ZrRhAg2 (space group I4/mmm) by PBEsol -> θ$_{D}$ from elastic constants 313.6 K
GaIn5P3Sb3 (space group Pmm2) by r2SCAN -> θ$_{D}$ from elastic constants 256.3 K
Cr4 N1 (space group Fdd2, No. 43) by PBEsol -> θ$_{D}$ from elastic constants 612.4 K
In2 La1 Sc2 Y1 Zn2 (space group P-4m2, No. 115) by PET-OMat-S (machine-learned potential) -> θ$_{D}$ from elastic constants 239.9 K
Au2 Ba1 S2 Se2 Si1 (space group P2$_{1}$2$_{1}$2, No. 18) by MACE-MPA-0 (machine-learned potential) -> θ$_{D}$ from elastic constants 106.4 K
Ag2 Cl6 K1 Rb1 (space group P-1, No. 2) by r2SCAN -> θ$_{D}$ from elastic constants 160.2 K
Sb1 Sc2 Se1 (space group P-6m2, No. 187) by PBEsol -> θ$_{D}$ from elastic constants 341.0 K
Hf1 Ni2 Te3 (space group C2/m, No. 12) by PBEsol -> θ$_{D}$ from elastic constants 213.5 K
Co5 Ru1 Ta2 (space group Cmmm, No. 65) by PBEsol -> θ$_{D}$ from elastic constants 475.0 K
Sc3ZnS (space group Cmcm) by r2SCAN -> θ$_{D}$ from elastic constants 427.4 K
Al1 In2 Pd1 Pt2 Zr3 (space group Amm2, No. 38) by MACE-MPA-0 (machine-learned potential) -> θ$_{D}$ from elastic constants 263.3 K
Ir6 Mg5 Ti1 (space group Immm, No. 71) by PBEsol -> θ$_{D}$ from elastic constants 351.8 K
Ag3 Al1 Cu12 (space group Immm, No. 71) by PET-OMAD-S (machine-learned potential) -> θ$_{D}$ from elastic constants 316.4 K
Ag2 Au1 F6 Ga1 (space group C2/m, No. 12) by PBEsol -> θ$_{D}$ from elastic constants 225.3 K
Co1 Ir1 Rh1 Ta1 (space group P-1, No. 2) by PBEsol -> θ$_{D}$ from elastic constants 456.9 K
Zn4Hf3SnO12 (space group P-1) by MACE-MPA-0 (machine-learned potential) -> θ$_{D}$ from elastic constants 474.4 K